DFT results

Q: What does DFT (r2SCAN) give for SrIn₃ (P6₃/mmc)?
A: The highest mode slope is 5.9 cm-1/GPa, the highest mode Gruneisen parameter is 1.20, the least Gruneisen parameter of modes from 50 cm-1 is -0.4 and the bulk modulus is 28 GPa.

Q: What does r²SCAN+rVV10 give for Ba₂CaIn₂P₄ (C2/m)?
A: The mean phonon frequency (Ba) is 79 cm-1, the mean phonon frequency (Ca) is 173 cm-1, the mean phonon frequency (In) is 118 cm-1 and the mean phonon frequency (P) is 226 cm-1.